When a short-circuited capacitor of tetragonal P4mm PbZr₀.₅Ti₀.₅O₃(001) with Co-terminated CoAl(001) electrodes (16 cation planes thick, ending in (Zr,Ti)O2 below and PbO above, ordered alloy, CsCl-type CoAl strained to fit the film, abrupt single-domain model, polarized away from the top interface) is calculated with RPBE on r2SCAN+rVV10 geometries (remark: the same calculation in HSE06 missed its lab check; sensitive to spin; a band edge is near the Fermi level in r2SCAN+rVV10, so carriers may spill into the film), the electron barrier Φe at the interface with negative bound polarization charge is 1.32 eV, the n-type SBH (polarization into the interface) is 0.05 eV, the hole Schottky barrier height with polarization pointing away from the interface is 1.19 eV and the hole Schottky barrier height with polarization pointing toward the interface is 2.46 eV.
We ran CCSD(T)//ωB97X-D3(BJ) on the gas-phase ligand-exchange reaction Ti(CH₃)Cl₃ + SiH₂Cl₂ → TiHCl₃ + SiHCl₂CH₃ (remark: not checked against measurements; its basis overbinds saddles with such heavy atoms, so the barrier is probably too low) and found that its singlet TS enthalpy relative to isolated reactants (T = 298 K) is 103.3 kJ mol⁻¹.
We ran optB86b-vdW on r2SCAN geometries on the La(V) defect in vanadium aluminum carbide (V₂AlC) in P6₃/mmc (remark: not checked against measurements) and found that its defect formation energy of dissolved La, chemical potentials fixed by bulk La and bulk V is 4.79 eV.
We ran r2SCAN meta-GGA on an O atom (of a hydroxyl; neighbours Zn at 1.91 Å (which has 4 O), Ga at 2.03 Å (5 O); H at 0.974 Å; 0.97 Å from the defect) at interstitial H (charge +1; as a hydroxyl; nearest metals Zn at 2.4 Å, Zn at 2.5 Å, Ga at 2.6 Å, Zn at 2.7 Å and Ga at 3.0 Å) in a-Ga-Zn-O (cation ratio Ga:Zn = 2:1) (remark: not checked against measurements; a learned potential made the glass; includes a lasting rearrangement of the glass; without the cell's charged background, about 0.2 eV higher per unit of positive charge; with the core hole its sign may differ) and found that its initial-state O 1s core-level shift (CLS) from the mean O binding energy in the defect-free film is 0.41 eV and its O 1s binding energy shift in the initial-state approximation, relative to the same atom without the defect is 0.89 eV.
We ran r2SCAN meta-GGA on a Zn atom (bonded to 4 O; 3.26 Å from the defect) at interstitial H (charge +1; as a hydroxyl; nearest metals Zn at 2.5 Å, In at 2.6 Å, In at 2.7 Å, Zn at 2.9 Å and In at 3.1 Å) in amorphous In-Ga-Zn-O (In:Ga:Zn = 2:1:2) (remark: such values missed their lab check; a learned potential made the glass) and found that its ⁶⁷Zn quadrupole coupling C_Q (eQV_zz/h) is -25.2 MHz and its EFG asymmetry parameter η is 0.27.
We ran r2SCAN molecular dynamics on the recoil ejection of MoF from the surface of monolayer MoS₂ with an areal density of 2.9 nm⁻² of F substituted on the S sublattice (kick along the outward normal to the group MoF as a whole with ligands that it shared with its neighbours, which has 5 Mo-S and 1 F-Mo bonds to the surface and whose Mo lies 1.53 Å below the highest atom, 1.40 nm² cell at 0 K, one trajectory after a recoil of 14.24 eV) and found that its normal translational energy of MoF at t = 10.66 fs is 11.35 eV, its normal translational energy of MoF at t = 24.28 fs is 6.49 eV, its normal translational energy of MoF at t = 40.89 fs is 5.04 eV, its normal translational energy of MoF at t = 59.12 fs is 4.77 eV, its normal translational energy of MoF at t = 78.47 fs is 4.34 eV and its normal translational energy of MoF at t = 94.81 fs is 3.79 eV.
When a free-standing ZrO₂ slab (parent phase: polar orthorhombic Pca21, orientation: (001), cation layers: 6) (polar axis c, 1×2 cell, with 2 × (OH⁻ added on the positive face and H⁺ added on the negative face), doped with 2 Y for Zr and 1 O vacancy per 53 Å² cell, dopants in the outermost cation layer at the polarization's negative face) is calculated with r2SCAN+rVV10 (remark: not checked against measurements; includes a lasting rearrangement of the host), the solution energy relative to bixbyite Y₂O₃ and monoclinic ZrO₂ is -0.312 eV per Y.
We ran finite-field PBEsol on those unreacted O-H bonds that were held in place (1 per cell) around the step O-H* + HfCl4 → O-HfCl3* + HCl on Si₀.₅Ge₀.₅(100) with OH on the Si atom and H on the Ge atom of every dimer, alternating sides along the row (1.2 nm² cell) (remark: not checked against measurements; one random arrangement of the alloy; each bond is taken as a local mode) and found that its total IR absorption intensity of these bonds' stretches in the step's initial state (E-field along the surface normal) is 18 km/mol.
We ran HSE06 at r2SCAN's lattice on the S(O) defect in monoclinic Ga₂O₃ (charge +2, at a 3-fold site of O, C1 symmetry) and found that its S–O bond length at the defect is 1.673 Å.
We ran r2SCAN molecular dynamics on a struck Al lattice atom in aluminum antimonide (AlSb) in F4̄3m (bonded to 4 Sb, 144-atom cell at 0 K, kicked along [-1 -0.72 0.65], 11° from pointing at a bonded neighbour, on a line that passes 0.5 Å from the Sb atom 2.6 Å ahead, one trajectory after a recoil of 18.8 eV) and found that its time of maximum E_pot is 12.7 fs, its displacement of the primary knock-on atom from its lattice site at maximum potential energy is 1.17 Å, its Al–Al distance of closest approach in the simulation cell is 2.17 Å, its minimum Al–Sb distance reached in the cell is 1.62 Å and its Sb–Sb distance of closest approach in the simulation cell is 2.39 Å.
We ran DD-PBE0 on HSE06 geometries on the W(Hf)-V(O) complex in hafnium zirconium oxide (HfZrO₄) in Pc (polar orthorhombic phase, Hf and Zr in alternate (001) planes, charge -1, spin 1/2, on the O site with 1 Hf and 2 Zr at a mean 2.11 Å, about C1 symmetry, nucleus: Hf with 7 O at 2.04 to 2.25 Å, 3.43 Å from the atom with the most spin) (remark: hardly checked against measurements for such a metal; this charge is never the stable one; the ground state is unsure; the isotropic part lacks core polarization) and found that its isotropic hyperfine coupling constant of ¹⁷⁷Hf is 17.5 MHz and its dipolar ¹⁷⁷Hf hyperfine coupling constant T (A∥ = a_iso + 2T) is 0.41 MHz.
We ran rev-vdW-DF2 on NiCp(NO) adsorbed on Si-terminated NiSi2(111) precovered with 15.6 Si per nm² (1.15 nm² cell) (remark: the surface itself rearranges) and found that its minimum adsorbate–surface Ni–Si distance is 2.19 Å, its minimum adsorbate–surface N–Si distance is 1.75 Å, its minimum adsorbate–surface O–Si distance is 1.70 Å, its longest intra-adsorbate Ni-C bond length is 2.18 Å, its longest C–C bond in the adsorbed species is 1.45 Å and its Ni–N bond length in the adsorbate is 1.86 Å.
When AlMe2(OiPr) adsorbed on fluorinated rutile SnO2(110), with 4.7 terminal F and 4.7 bridging F per nm² (coverage 0.78 per nm², reacted: split into AlC3H7O (on F and O) and C2H6 (unbound), 2 Al-C bonds opened and 1 C-C bond formed) is calculated with rev-vdW-DF2//r2SCAN+rVV10 (remark: not checked against measurements; electrons probably enter the slab's conduction band, so it's sensitive to the cell and method; depends on the slab's thickness; counts from the monomer, though the vapour can be largely dimers; other products may be lower), the energy of reactive adsorption from the gas phase, negative for exothermic adsorption is -4.46 eV.
When a Zn atom (bonded to 5 O at 2.02 to 2.20 Å) in a-In-Zn-O (cation ratio In:Zn = 1:1) (defect-free, quenched sample 6) is calculated with LAK on r2SCAN geometries (remark: such values missed their lab check; a learned potential made the glass), the ⁶⁷Zn quadrupole coupling C_Q (eQV_zz/h) is 25.1 MHz.
We ran r2SCAN meta-GGA on the Moᵢ defect in alpha-Al₂O₃ (net spin 1 μB at charge +1 and 0 μB at charge 0) and found that its mass-weighted lattice relaxation ΔQ between the +1 and 0 charge states is 0.99 amu^½ Å and its maximum displacement of any atom between the q = +1 and q = 0 geometries is 0.06 Å.
When an O atom (bonded to 2 Si at 1.59 to 1.60 Å with an angle of 154°; 4.3 Å from the defect's centre; 1.4 Å into the amorphous SiO2 from the interface at the N face (000-1) of GaN) at an O vacancy (charge 0; 1.3 Å into the amorphous SiO2 from the interface at the N face (000-1) of GaN) in a stack of SiO₂ on polar-face GaN is calculated with r2SCAN ΔSCF on HSE06 geometries (remark: atoms' shifts narrowly missed their lab check; one small model of the interface), the O 1s core-level shift (CLS) referenced to the same atom in the defect-free cell is 0.03 eV.
We ran r2SCAN meta-GGA on an In atom (bonded to 5 O; to 6 O without the defect; 2.93 Å from the defect) at interstitial H (charge -1; as H on metal; nearest metals In at 1.8 Å, In at 2.0 Å, Zn at 2.5 Å, Zn at 2.7 Å and In at 2.9 Å) in amorphous In-Ga-Zn-O (In:Ga:Zn = 5:1:3) (remark: such values missed their lab check, which had only other elements; a learned potential made the glass; usually not the lowest form at this charge) and found that its ¹¹⁵In nuclear quadrupole coupling constant (C_Q) is -265 MHz and its EFG asymmetry parameter η is 0.74.
We ran RPBE//r2SCAN+rVV10 on bare TiO₂-terminated tetragonal SrTiO₃(001) after adsorption of 2.5 HBr per nm² (1.21 nm² cell) (remark: a rebuilt layer, which a real surface needn't reach) and found that its shift of the vacuum level from the unmodified surface, relative to the potential deep in the slab is 1.09 eV.
When the Te(Si)-Zn(Si) complex in c-Si (charge +1, spin 1/2, about Cs symmetry, nucleus: Te with 3 Si at 2.58 to 2.59 Å and 1 Zn at 2.69 Å, part of the defect, 3.94 Å from the atom with the most spin) is calculated with r2SCAN on HSE06 geometries (remark: probably depends on the cell's size), the local spin population from Voronoi analysis is 0.004 electrons.
When a Pca2_1 Hf₀.₅Zr₀.₅O₂(111) ferroelectric capacitor with Pt(111) electrodes under short-circuit boundary conditions (6 cation planes thick, ordered alloy, fcc Pt strained to fit the film, abrupt single-domain model, polarization counted from cubic fluorite, with 1/2 O added for each outermost cation at its top interface, polarized away from the top interface, planes counted from the interface that the polarization points away from) is calculated with r2SCAN+rVV10 (remark: not checked against measurements; an electrode reconstructed), the LDOS at EF (cation plane 1) is 0.015 per eV per cation, the LDOS at EF (cation plane 2) is 0.0011 per eV per cation, the LDOS at EF (cation plane 3) is 7.6e-05 per eV per cation, the LDOS at EF (cation plane 4) is 0.00011 per eV per cation, the LDOS at EF (cation plane 5) is 0.0020 per eV per cation and the LDOS at EF (cation plane 6) is 0.028 per eV per cation.
When ruthenium silicide (RuSi) in Pm3̄m (under a constant hydrostatic pressure of 4 GPa, in tension along [111], other stresses relaxed, stress and strain counted from the hydrostatic state) is calculated with r2SCAN meta-GGA (remark: past the first instability in r2SCAN), the strain enthalpy at 10% tensile strain is 75.1 meV atom⁻¹, the strain enthalpy at 12.5% tensile strain is 110.1 meV atom⁻¹, the strain enthalpy at 15% tensile strain is 147.9 meV atom⁻¹, the strain enthalpy at 17.5% tensile strain is 187.1 meV atom⁻¹, the strain enthalpy at 20% tensile strain is 226.8 meV atom⁻¹ and the strain enthalpy at 22.5% tensile strain is 266.6 meV atom⁻¹.
We ran r2SCAN meta-GGA on diffusion of the pair of substitutional Mo and a vacancy on Si sites along the (110) twin boundary in MnP-type NiSi (remark: not checked against measurements; a path might leave an antisite behind) and found that its Em along [001] is 1.94 eV, its Em along [11̄0] is 1.94 eV, its excess migration barrier over bulk for the easiest direction is 0.62 eV and its migration barrier in the easiest direction minus the bulk's, plus the segregation energy is -1.29 eV.
When the gas-phase dissociative ionization e⁻ + Si(NEtMe)(OMe)2 → Si(NEtMe)(OMe)⁺ + OCH3 + 2 e⁻ is calculated with CCSD(T)//ωB97X-D3(BJ) (remark: not checked against measurements), the 0 K thermochemical limit for the reaction is 10.75 eV.
When the band of the symmetric Ir-C stretch of C bonded to three Ir and O (mixed with the skeletal bend at Ir bonded to C and 9 Ir; skeletal bend at Ir bonded to C, Co and 9 Ir; one mode per cell) at the reacting site after the step CoCp(CO)2 → Co(C5H5)(CO)* + CO* on Ir(111) with no preadsorbed species (1.0 nm² cell) is calculated with r2SCAN+rVV10 (remark: such values missed their lab check in r2SCAN+rVV10; the product may have lower forms), the harmonic frequency is 402 cm⁻¹ and the harmonic wavenumber with deuterium substituted for hydrogen is 404 cm⁻¹.
When an O atom (bonded to 3 In; 2.54 Å from the defect) at interstitial H (charge -1; as H on metal; nearest metals Ga at 1.8 Å, In at 2.1 Å, In at 2.4 Å, In at 3.3 Å and Ga at 3.5 Å) in a-In-Ga-O (cation ratio In:Ga = 1:2) is calculated with LAK on r2SCAN geometries (remark: such values missed their lab check; a learned potential made the glass; usually not the lowest form at this charge; includes a lasting rearrangement of the glass), the ¹⁷O C_Q is 4.94 MHz.
We ran HISS on three-coordinated Si defect (2 × N, 1 × O neighbors) near the interface of Si(001) with Si₂N₂O (3.5 Å into the amorphous Si2N2O from interface 1, total charge 0, reaction: Si• + HF → Si-F + H) (remark: one path at one site in one model; an end point may not be fully relaxed; not checked against measurements) and found that its reaction energy referenced to isolated reactants, with the products fully separated is -0.80 eV.
We ran r2SCAN meta-GGA on the Al(In)-Si(In) complex in bixbyite In₂O₃ in Ia3̄ (charge +1, C1 symmetry, local vibrational mode: the 4th highest of 8 found about its light atoms, mainly a stretch of O-Si) (remark: its lab check passed, but had no case like this; the structure may be metastable in r2SCAN; the defect has a further local mode, which wasn't calculated) and found that its ²⁸Si→³⁰Si isotope shift of the harmonic frequency for the defect's Si atom is -4.9 cm⁻¹ and its ¹⁶O → ¹⁸O isotope shift of the harmonic frequency for an O atom 1.70 Å from the defect Si atom is -12.3 cm⁻¹.
When Pd_Ta at the 1/2⟨111⟩ edge dislocation in Ta in Im3̄m (Burgers vector 1/2⟨111⟩, line along ⟨112⟩, glide plane (110), one defect per 8.0 Å of line) is calculated with DFT (PBEsol), the nearest-neighbor distance of Pd in the bulk is 2.84 Å and the Löwdin atomic charge on Pd (bulk) is 0.39 e.
We ran PBEsol on r2SCAN geometries on Nb-for-Ti substitution in amorphous Ti₄₂Si₈N₅₀ (mean over sites) (remark: not checked against measurements; a learned potential made the glass) and found that its substitutional formation energy referenced to bulk Nb and bulk Ti is 1.09 eV.
We ran PBEsol ΔSCF on r2SCAN+rVV10 geometries on a Br atom (in BrHOSb; bonded to Sb) of the adsorbed product of the step O-SbBr2* + H2O → O-SbBr(OH)* + HBr (earlier: SbBr3 binds at O-H and loses Br as HBr) on α-cristobalite SiO₂(101) surface with 4.9 single silanol groups per nm² (coverage 0.61 per nm²) (remark: not checked against measurements; the product may have lower forms; less sure, as electrons probably drifted into a level that the hole pulls down) and found that its Br 3d5/2 BE shift (reference: Br attached to Sb in SbBr₃ vapor) is -0.14 eV.
When the reaction SiH3* → SiH2* + H* (further dissociation; following SiH4 → SiH3* + H*; the grafted Si is bonded to three Cu of the surface) on bare Cu(111) facet (0.88 nm² cell) is calculated with rev-vdW-DF2//r2SCAN+rVV10 (remark: not checked against measurements), the reaction energy ΔE is 0.25 eV and the ΔE to the best-site product found is 0.12 eV.
When O₂_ads → 2 O_ads on Rh(211) (preadsorbed acac, 1.7 nm⁻²) (1.78 nm² cell, acac: acetylacetonate) is calculated with r2SCAN+rVV10//rev-vdW-DF2 (remark: the same calculation in rev-vdW-DF2 missed its lab check on clean surfaces' barriers; the slab's lower magnetic state isn't used), the activation energy of the reverse reaction from the separately adsorbed products is 2.87 eV.